We ran MACE-MPA-0 (machine-learned potential) on RhCo (P-6m2) and found that its Voigt–Reuss–Hill shear modulus is 116.7 GPa, its isotropic Young's modulus in the Voigt–Reuss–Hill (VRH) scheme is 298.7 GPa, its elastic stiffness c11 is 406.7 GPa, its elastic stiffness c12 is 157.3 GPa, its elastic stiffness c13 is 125.9 GPa and its elastic stiffness c33 is 406.1 GPa.

When a neutral Pt vacancy (site 3 of 3) in K2Pt4Se3S3 (Cm) (cell size N_atoms = 24) is calculated with PBE, the mean radial shift ⟨Δr⟩ of the defect's first neighbours (negative if inward) is 0.249 Å and the maximum change in position of a host atom is 0.633 Å.

We ran MS2 on a film with its surfaces parallel to the (10-10) planes of zinc (about 11 Å thick, with lead in place of the outermost zinc) and found that its WF is 3.7 eV.

When Ga4AlAs4Sb (Cm) is calculated with PBE (remark: doubtful: it includes the strain energy of another functional's geometry), the formation energy from the elements is -0.3 eV atom⁻¹.